Calculated properties

RPBE gives TiN (Fm-3m) (under a constant hydrostatic pressure of 4 GPa, in tension along [111], other stresses relaxed, stress and strain counted from the hydrostatic state) (remark: not checked against measurements; in r2SCAN an instability sets in before the peak) an ideal tensile strength (first maximum of the true stress) of 102.3 GPa and an engineering tensile strain at peak stress of 42.5 %.
r2SCAN predicts that an In atom (neighbours O at 2.01, 2.05, 2.09 and 2.10 Å; nearest metal In at 3.22 Å; 2.15 Å from the defect) at an O vacancy (charge +2; the missing O was bonded to 2 In and 1 Ga; nearest metals In at 2.1 Å, In at 2.3 Å, Ga at 2.7 Å, Ga at 3.3 Å and Ga at 3.9 Å) in underdense amorphous InGaZnO4 of density 4.75 g/cm³ (remark: such values missed their lab check, which had only other elements; a learned potential made the glass) has a ¹¹⁵In NQCC (C_Q) of 235 MHz and a ηQ of 0.71.
optB88-vdW//rev-vdW-DF2 predicts that a SiF2 surface species on NiSi(010) with Ni and Si in the outermost layer (axis lengths b < a < c) (remark: the same calculation in rev-vdW-DF2 missed its lab check on binding energies; some starts fell apart, so it may be short-lived) has an adsorption free energy in the harmonic approximation at 200 °C and 10 Pa of -0.84 eV, an adsorption free energy in the harmonic approximation at 300 °C and 10 Pa of -0.59 eV and an adsorption free energy in the harmonic approximation at 400 °C and 10 Pa of -0.33 eV.
r²SCAN+rVV10//rev-vdW-DF2 gives the reaction Rh(CH2CHCHCH2)Cp(g) + 1/2 CH3CH(CH3)OH(g) → Rh(s) + CpH(g) + 1/2 CH3C(CH2)OH(g) + CH2CHCHCH2(g) (remark: this method missed its lab check, putting depositions too far uphill) a ΔEel for the reaction of 0.67 eV, a ΔG_rxn (200 °C, each gas at 1 bar) of -0.29 eV, a ΔG_rxn (300 °C, each gas at 1 bar) of -0.48 eV and a ΔG_rxn (400 °C, each gas at 1 bar) of -0.66 eV.
HSE06 predicts that near-interfacial H_i defect in an a-HfO2/a-In3GaZn2O8 stack (3.0 Å from interface 1 in a-In3GaZn2O8, bonded to 1 O for q = +1 and to 1 Hf + 1 Zn for q = -1, EF at the VBM of a-In3GaZn2O8, relative to H2 molecules) (remark: one site in one model; its depth differs with its charge; not checked against measurements) has an E^f (q = -1) of 3.50 eV.
HSE06 gives Cu_Te defect in a free-standing 2H-MoTe2 monolayer (remark: such sites, shapes and spins missed their lab check) a net magnetic moment from spin at q = -1 of 2 μB, a separation between the Cu atom and its closest neighbour, Mo, for q = -1 of 2.62 Å and a Cu Bader charge, charge state -1 of -0.07 e.
rev-vdW-DF2 predicts that cleavage of fluorine from surface-bound SiH2F2, with SiH2F and F both staying adsorbed, on NiSi2(111) terminated by silicon has a breaking F-Si bond distance at the TS of 1.82 Å, an absolute value of the transition-state imaginary frequency, frozen slab of 186 1/cm, a net charge on the adsorbate at the saddle point (Bader partitioning) of -0.38 e and a ZPE correction to Ea,fwd of -0.05 eV.
r2SCAN predicts that H_i near the HfO2/SiO2/Si0.75Ge0.25(001) interface (Si0.75Ge0.25 strained to Si) (0.5 Å into the Si0.75Ge0.25 from interface 4, the lower (001) face of Si0.75Ge0.25 against SiO2, bonded to 1 Si at charge +1, bonded to 1 Si at charge -1, Fermi level at the VBM of Si0.75Ge0.25, against H2 molecules) (remark: one site in one model; not checked against measurements) has an E^f (q = +1) of 0.79 eV, an E^f (q = 0) of 1.16 eV and an E^f (q = -1) of 1.19 eV.
harmonic transition-state theory on RPBE//rev-vdW-DF2 gives the reaction Ni(dmap)2* + H* → Ni(dmap)* + Hdmap* on Ni-terminated δ-Ni2Si(100) (axes b < a < c) (Hdmap: 1-dimethylamino-2-propanol, dmap: 1-dimethylamino-2-propoxide) (remark: a lower path, on which other bonds change too, may exist; only an estimate, as no saddle converged) a log10(kf/s⁻¹) at 200 °C, per site at unit coverages of 3.4, a log10(kf/s⁻¹) at 300 °C, per site at unit coverages of 5.2, a log10(kf/s⁻¹) at 400 °C, per site at unit coverages of 6.4 and a lg(k_rev/s⁻¹) at 300 °C, site-normalised, unit coverages of -8.7.
r²SCAN+rVV10 predicts that the ligand transfer F* + Ga(NMe2)3 → NMe2* + GaF(NMe2)2, which hands NMe2 to a top Hf atom (originally bonded to 5 F and 1 O) on amorphous HfO2 with 6.7 F/nm² (lateral cell area of 1.19 nm²) (remark: one patch of a glass that a learned potential made; the surface is metastable, as it has a lower form) has a zero-point correction to the activation barrier from the adsorbed state of -0.05 eV, a zero-point energy correction to the transition-state energy, relative to the separated reactants of 0.02 eV and a zero-point energy change upon adsorption prior to reaction of 0.07 eV.
HSE06 (partly with r²SCAN force constants) + T-matrix predicts that B substituting for N (B_N) in Al1 N1 (q = +4, off-site relaxation to a geometry resembling B_i + neighboring vacancy) (remark: not checked against measurements; the defect's scattering is probably a little low; a weak resonance can come from the cell's size) has a frequency of resonant phonon scattering of 4.5 THz.
r2SCAN predicts that an O atom (bonded to 2 In and 1 Zn; 2.90 Å from the defect) at an O vacancy (charge 0; the missing O was bonded to 3 In and 1 Zn; nearest metals In at 1.7 Å, Zn at 1.8 Å, In at 2.2 Å, In at 3.0 Å and In at 3.3 Å) in amorphous oxide of In and Zn in the atomic ratio 2:1 (remark: such values missed their lab check; a learned potential made the glass; it may ionize in a larger cell) has an oxygen-17 quadrupolar coupling C_Q of 5.05 MHz and a ηQ of 0.53.